Calculated properties

HSE06 hybrid DFT predicts that Sr₃CrSbO₇ (I4mm) has a calculated band gap of 1.90 eV.
HSE06 hybrid DFT predicts that BaAgIrF₆ (P312) has a calculated smallest valence-to-conduction band separation at the same k-point of 3.87 eV, a bandgap calculated with spin–orbit coupling (SOC) of 3.36 eV and a calculated min. direct gap (incl. SOC) of 3.42 eV.
r2SCAN meta-GGA gives Zr₃CoSi₃ (C2/m) a net magnetic moment μ of 0.00 μB per atom.
r2SCAN meta-GGA predicts that Sr2PdAuAs2 (P-6m2) has a plasma energy of 3.56 eV, a Fermi-surface rms average of v_F of 7.78 ×10⁵ m/s, a λ × ρ_0 of 30.4 ×10⁻¹⁶ Ω m², a lowest plasma frequency ω_p of 0.22 eV, a plasma frequency along the direction where it is highest of 4.36 eV and a ρλ product along the best axis of 20.3 ×10⁻¹⁶ Ω m².
r2SCAN meta-GGA predicts that Ba₂FeN₂ (C2/m) has a number of 5p electrons per barium atom in filled states of 5.9, a VBM-referenced center of mass of the occupied Ba 5p partial DOS of -13.40 eV, a number of 3d electrons per iron atom in filled states of 6.4, a VBM-referenced center of mass of the occupied Fe 3d partial DOS of -2.81 eV, a number of 2p electrons per nitrogen atom in filled states of 4.5 and a VBM-referenced center of mass of the occupied N 2p partial DOS of -2.76 eV.
r2SCAN meta-GGA predicts that Rb₃CdNp₂O₉ (P3̄m1) has a formation energy from the elements of -2.45 eV per atom.
r2SCAN meta-GGA gives BaPdN (P42/mmc) a Re ε_r at 633 nm wavelength of 2.7 and an imaginary dielectric function ε_2(633 nm) of 3.5.
r2SCAN+rVV10 gives EuMg5Sb4 (P-3m1) a number of 5d electrons per europium atom in filled states of 1.5, a number of 4f electrons per europium atom in filled states of 6.9, a band center ε_4f − E_F of occupied Eu states of -0.24 eV, a number of 5s electrons per antimony atom in filled states of 1.7, a band center ε_5s − E_F of occupied Sb states of -9.82 eV and a number of 5p electrons per antimony atom in filled states of 4.7.
r2SCAN+U shifted to the HSE06 gap gives Pb₅Ti₅O₁₄ (P1) a calculated absorption threshold measured from the band-gap energy of 0.09 eV, an optical absorption edge at 10 μm⁻¹ (direct transitions only) of 1.96 eV, a 589 nm absorption coefficient due to k-conserving transitions of 13 per μm and an ideal solar cell efficiency η (thickness L = 0.5 μm, direct absorption) of 29.5 %.
r2SCAN meta-GGA gives ZrMn2Ga4 (I4/mmm) a formation energy from the elements of -0.35 eV per atom.
r2SCAN meta-GGA gives BaCa₂In₆O₁₂ (P6̄) a density of states effective mass for electrons of 0.28 mₑ, an effective conduction band density of states (300 K) of 3.7e+18 cm⁻³, an energy of the next conduction band above the lowest one of 1.10 eV, a hole effective mass m_h* of 5.0 mₑ, a m_dh* of 11 mₑ and an effective density of states in the valence band at 300 K of 9.4e+20 cm⁻³.
r2SCAN+U+rVV10 gives RbCrSn₂Cl₈ (P1̄) a Cr NQCC (absolute value) of 6.44 MHz, a maximum chromium nuclear quadrupole resonance (NQR) frequency of 3.34 MHz, an electric field gradient V_zz at Sn of -11.5 ×10²¹ V/m² and a Sn quadrupolar asymmetry parameter η_Q of 0.23.
r2SCAN+U+rVV10 predicts that CsLiMnI4 (P21/m) has a formation energy from the elements of -1.24 eV per atom.
r2SCAN meta-GGA gives NiPtP (Pmn2₁) an average QTAIM charge of Ni of 0.26 e, an average QTAIM charge of Pt of -0.19 e and an average QTAIM charge of P of -0.07 e.
r2SCAN+rVV10 gives C₂₁H₁₆O (P1̄) a mean Bader atomic volume of carbon of 10.7 Å³, a mean Bader atomic volume of hydrogen of 6.8 Å³ and a mean Bader atomic volume of oxygen of 14.3 Å³.
r2SCAN meta-GGA predicts that MoZn5Al8 (I-4m2) has an intensity reflection coefficient at 450 nm of 67 %, an intensity reflection coefficient at 550 nm of 67 %, an intensity reflection coefficient at 633 nm of 63 % and an intensity reflection coefficient at 650 nm of 63 %.
r2SCAN shifted to the HSE06 gap gives LiBaUN₃ (P2₁/m) a refractive index in the long-wavelength limit of 2.47, an electronic dielectric constant of 6.08, a refractive index at 589 nm of 2.63, a long-wavelength Δn of 0.270, a Δn(589 nm) of 0.294 and an optical absorption edge at 1 μm⁻¹ (direct transitions only) of 2.70 eV.
r2SCAN meta-GGA gives MgSn2 (Fddd) a width of the hyperbolic frequency range of 0.00 eV and an average interband contribution to Im(ε) in the 800–2500 nm range of 78.
HSE06 hybrid DFT predicts that K2Be2F7 (C2/m) has a max. abs. magnetic moment per F atom (within atomic spheres) of 0.23 μ_B.
r2SCAN shifted to the HSE06 gap predicts that Zn(OH)F (Pnma) has a refractive index in the long-wavelength limit of 1.61, an electronic dielectric constant of 2.58, a refractive index at 589 nm of 1.62, a long-wavelength Δn of 0.018, a Δn(589 nm) of 0.022 and an Abbe value of 65.
HSE06 hybrid DFT gives Sr₃Fe₃NbSi₂O₁₄ (P321) a calculated smallest valence-to-conduction band separation at the same k-point of 4.31 eV.
r2SCAN meta-GGA predicts that Ni15ZnAl4 (P4/mmm) has a net magnetic moment μ of 0.25 μB per atom.
r2SCAN meta-GGA gives Ca₂Pd₁₂P₇ (P3̄) an imaginary part of the interband dielectric function at 0.5 eV of 52, an imaginary part of the interband dielectric function at 0.75 eV of 40, an imaginary part of the interband dielectric function at 1 eV of 40, an imaginary part of the interband dielectric function at 1.25 eV of 31, an imaginary part of the interband dielectric function at 1.5 eV of 25 and an imaginary part of the interband dielectric function at 2 eV of 16.
r2SCAN meta-GGA gives Mg₁₃Ir₃ (R3̄c) a Re ε_r at 633 nm wavelength of -1.1 and an imaginary dielectric function ε_2(633 nm) of 14.